Calculations on Ru-site Co (Co_{Ru}) in cubic ordered RuGe0.5Si0.5 (Fm-3m, cubic) (1 in every 16 substituted) with r2SCAN yield an electronic DOS in a window of about ±0.4 eV centered on the Fermi energy of 0.266 states/eV per atom. With HSE06, we obtain for neutral interstitial C (C_{i}) in monoclinic TiMo6Al (C2/m, monoclinic) (supercell size: 24 atoms) an electronic DOS in a window of about ±0.4 eV centered on the Fermi energy of 0.493 states/eV per atom. With HISS, we obtain for tetragonal Pt8Ga (I4/mmm, tetragonal) a calculated energy gap of 0.00 eV. Calculations on tetragonal RhCu5 (P4/mmm, tetragonal) with vdW-DF-cx yield an electronic DOS in a window of about ±0.2 eV centered on the Fermi energy of 0.667 states/eV per atom. With HSE06, we obtain for Se-site Cl (Cl_{Se}) in monoclinic Cu2HgSiSe2Te2 (C2, monoclinic) (1 in every 8 substituted) a calculated largest eigenvalue gap in the neighborhood of the Fermi level of 0.752 eV and a calculated occupied-unoccupied gap of 0.000 eV. Calculations on a (311) thin film of Ag (thickness ≈ 10 Å, Al substituted for the outermost Ag) with PBEsol yield an E_vac − E_F of 4.41 eV. Calculations on V substituting for Sn in NbSnS2Se2 (P-3m1) (1 in 4) with r2SCAN+rVV10 (remark: doubtful) yield a spin polarisation in the vicinity of the Fermi level of 35.89 % and a total spin magnetic moment of the cell of 3.667 Bohr magnetons. With PBEsol, we obtain for Se-site Sb (Sb_{Se}) in trigonal Pb2SnS2Se (P-3m1, trigonal) (1 in every 4 substituted) (remark: doubtful) an energy of substitution of 1.70 eV. Calculations on triclinic ordered KSbS0.5TeSe0.5 (P1, triclinic) with PET-OMat-S (machine-learned potential) yield a polycrystalline shear modulus in the Voigt-Reuss-Hill approximation of 5.60 GPa, a Young's modulus (Voigt–Reuss–Hill average) of 14.29 GPa, a highest zone-center phonon frequency of the computed cell of 317.5 cm-1, a K2Sb2SSe3–K2Sb2STe3 mixing energy (P1 endmembers as reference) of 12.94 meV/atom, a ν_VRH of 0.276 and an isotropic aggregate V_P of 2.200 km/s. With r2SCAN+rVV10, we obtain for monoclinic Mg2Sn2GeO8 (C2/m, monoclinic) a hole effective mass (harmonic mean over directions) of 2.791 m_e. With HSE06, we obtain for the (100) face of orthorhombic SrLaCo (Cmcm, orthorhombic) (slab thickness = 7.8 Å) (remark: doubtful) an E_vac − E_F of 2.59 eV. Calculations on Ti-site Mo (Mo_{Ti}) in β-Al2TiO5 (1 in every 6 substituted) with r2SCAN (remark: doubtful: differences from other cells or methods may come from unequal k-meshes, smearings or other settings) yield a maximum site-projected spin moment of 1.142 Bohr magnetons.